Simulation summary

amorphous In-Ga-Zn oxide (In:Ga:Zn = 4:2:3), O atom (neighbours Zn at 2.04 Å (which has 4 O), In at 2.16 Å (5 O), In at 2.25 Å (5 O), In at 2.27 Å (6 O); 2.88 Å from the defect) at an O vacancy (charge 0; the missing O was bonded to 2 In and 2 Ga; nearest metals Ga at 1.5 Å, Ga at 1.9 Å, In at 2.4 Å, In at 2.5 Å and Zn at 3.5 Å), 1 eV broadening, energy scale calibrated to ZnO's measured peak | r2SCAN with half a core hole (remark: such values missed their lab check; a learned potential made the glass; it may ionize in a larger cell) | E$_{onset}$ (O K-edge, σ = 0.25 Mb): 531.27 eV | center of gravity of the O K-edge absorption from 528 to 548 eV: 538.02 eV | energy of the 1st of 2 peaks in the oxygen K-edge X-ray absorption spectrum: 533.1 eV | absorption peak position E$_{peak}$ at the O K edge (peak 2 of 2): 536.2 eV
Langmuir–Hinshelwood step AlH$_3$Cl* + MoCl$_4$* → MoHCl$_4$* + AlH$_2$Cl* on Mo(110) | r2SCAN+rVV10//rev-vdW-DF2 (remark: this method puts whole depositions too far uphill; a bond is so stretched that an adsorbate may be little more than its pieces) | reaction energy with each species adsorbed separately: 0.59 eV
HF adsorbed on AlN(10$\bar{1}$0) with one OH on each top Al and one H on each top N, non-dissociative adsorption, θ = 1.08 nm⁻² | r2SCAN+rVV10 (remark: not checked against measurements; the surface is metastable, as it has a lower form) | adsorbate binding energy E$_b$ (more negative = stronger binding): -0.80 eV
SiF$_4$ on Co/Si-terminated CoSi(100) | r2SCAN+rVV10//rev-vdW-DF2 (remark: the same calculation in rev-vdW-DF2 missed its lab check on binding energies; the slab's lower magnetic state isn't used) | G$_{ads}$ (harmonic), 10 Pa, 200 °C: 0.75 eV | G$_{ads}$ (harmonic), 10 Pa, 300 °C: 0.95 eV | G$_{ads}$ (harmonic), 10 Pa, 400 °C: 1.16 eV
Li$_2$RhAl [F$\bar{4}$3m] | GGA-PBEsol (remark: not checked against measurements) | ρ₀ × λ, isotropic constant electron mean free path: 9.50 ×10⁻¹⁶ Ω m²
amorphous In-Zn oxide (In:Zn = 1:1), O atom (bonded to 2 In and 2 Zn at 2.08 to 2.21 Å), defect-free, quenched sample 3 | r2SCAN with semicore states (remark: such values missed their lab check; a learned potential made the glass) | oxygen-17 quadrupolar coupling C_Q: 1.56 MHz
rearranged form of amorphous SiO2 with OH, after replacing 1.4 OH per nm² by Cl, reaction OH(surface) + 1/2 Cl2(g) → Cl(surface) + 1/2 O2(g) + 1/2 H2(g), 1.45 nm² cell | r2SCAN+rVV10 (remark: not checked against measurements; one patch of a glass that a learned potential made) | mean energy change of the reaction on going from zero to this coverage: 1.72 eV
otherwise H-covered Ge(110), band of the symmetric P-H stretch of PH2 bonded to Ge (one mode per cell) at the reacting site after the step PH3(g) → PH2* + H* (at two bonded surface atoms (bare Ge and bare Ge)), 1.4 nm² cell | rev-vdW-DF2 (remark: the product may have lower forms) | harmonic vibrational frequency: 2284 cm-1
non-crystalline InGaZnO$_4$ carrying 6.9 OH per nm² of surface, surface Zn atom (bonded to 4 O, and to O of the adsorbate; 2.5 Å below the adsorbate-free surface's top heavy atom) beside reacted CO2 (turned into CHO3 (with OH from the slab, on In and Zn)), at a coverage of 0.86/nm² | r2SCAN ΔSCF on r2SCAN+rVV10 geometries (remark: its lab check passed, but had no case like this; one small patch, and a learned potential made the glass; the surface is metastable, as it has a lower form; other products may be lower) | Zn 2p3/2 relative binding energy (substrate line set to zero): 0.16 eV | initial-state contribution to the Zn 2p3/2 core-level shift relative to the substrate peak: -0.17 eV | final-state component of the Zn 2p3/2 CLS (referenced to the substrate line): 0.33 eV
elementary step SiH$_3$Cl* → SiH$_2$Cl* + H* on the Si termination of tetragonal MoSi$_2$(112) at 12.1 nm⁻² O precoverage, in-plane cell area 1.24 nm² | rev-vdW-DF2 (remark: not checked against measurements; the surface itself rearranges; the layer has a lower arrangement that the search missed; may include a further rebuilding of the surface) | reaction energy with each species adsorbed separately: -0.16 eV
Ga$_2$S$_3$ monolayer in the α-In$_2$Se$_3$ structural family, biaxial strain ε = +1%, uniform polarization switching, fixed cell | HSE06 on r2SCAN+rVV10 geometries (remark: not checked against measurements; not at this method's own saddle) | switching barrier: 55.21 meV per 5-atom cell
pristine Ru(0001), O atom (bonded to C, and to Ru of the surface; one of 2 alike) of intact adsorbed CoCp(CO)2, at a coverage of 0.99/nm² | r2SCAN ΔSCF on r2SCAN+rVV10 geometries (remark: its lab check passed, but had no case like this; at best metastable, as a reacted form is lower) | O 1s binding energy (referenced to the Fermi level, calibrated to one measured line): 530.73 eV
(111) CaF$_2$ surface, reaction CaCl* + F* + HCl(g) → CaCl2* + HF(g) at a top Ca atom (originally bonded to 7 F), surface area of 1.52 nm² per cell | HSE06-D3(BJ)//r2SCAN+rVV10 (remark: not checked against measurements) | ΔE$_{uptake}$ of the ligand: -0.24 eV
Ru2Al3 [I4/mmm], r2SCAN structure | r2SCAN + Boltzmann transport with a constant mean free path (remark: this method missed its lab check; so anisotropic that a polycrystal's value can lie far from the mean) | normal Hall coefficient at 295 K (low field along a, negative for n-type conduction): 2.93 ×10⁻¹⁰ m³/C | low-field ordinary R$_H$ (295 K, H ∥ c): 3.74 ×10⁻¹⁰ m³/C | ordinary Hall effect (OHE) coefficient averaged over orientations at 295 K (weak field, negative for electrons): 3.20 ×10⁻¹⁰ m³/C
amorphous Al2O3 with 7.2 OH per nm², reaction MoCl5 → MoCl4* + Cl* at a full inhibitor layer of 1,2,4-triazole (bound by triazole + OH* → C2H2N3* + H2O; 2.7 per nm²), 1.11 nm² cell, gas at 10 Pa | transition-state theory on HSE06-D3(BJ)//r2SCAN+rVV10 (remark: not checked against measurements; from a constrained structure, not a true saddle; one patch of a glass that a learned potential made; the slab has a lower form; the top may be a constrained point on the way into the layer; with estimated vibrations) | log10(k/s⁻¹) from the adsorbed state at 400 °C: 3.8
otherwise H-covered Si(001)-2×1, reaction Cl* + H* → HCl(g) (recombinative desorption) with one atom from each of two neighbouring top atoms that aren't dimerised (SiH-Cl and GeH-H), 2.36 nm² cell | transition-state theory on HSE06-D3(BJ)//r2SCAN+rVV10 (remark: r2SCAN+rVV10 missed its lab check on barriers; a lower path may exist) | common logarithm of the reaction rate constant over the barrier (s⁻¹) at T = 400 °C: -2.0 | common logarithm of the reaction rate constant over the barrier (s⁻¹) at T = 600 °C: 1.4 | common logarithm of the reaction rate constant over the barrier (s⁻¹) at T = 800 °C: 3.6 | common logarithm of the reaction rate constant over the barrier (s⁻¹) at T = 1000 °C: 5.1